First-principles data

RPBE on r2SCAN geometries predicts that the silicon recoil atom in SiO2 (α-quartz type, PKA coordinated by 4 O, 180-atom supercell, 0 K, recoil direction [-0.41 0.18 0.24 -1], 51° from the direction to a bonded neighbor, impact parameter 1.2 Å with the O atom 1.1 Å ahead, PKA energy 32.6 eV, single trajectory) (remark: not checked against measurements) has a potential energy over the perfect crystal's (at the trajectory's highest frame) of 22.14 eV.
HSE06 predicts that the Ta_Hf-Y_Hf complex in monoclinic HfO2 (charge -1, spin 1/2, about C1 symmetry, nucleus: Hf with 7 O at 2.06 to 2.25 Å, 3.43 Å from the atom with the most spin) (remark: hardly checked against measurements for such a metal; the isotropic part lacks core polarization) has a principal ¹⁷⁷Hf hyperfine value (smallest in size) of 10.4 MHz, a principal ¹⁷⁷Hf hyperfine value (middle in size) of 10.7 MHz and a principal ¹⁷⁷Hf hyperfine value (largest in size) of 11.4 MHz.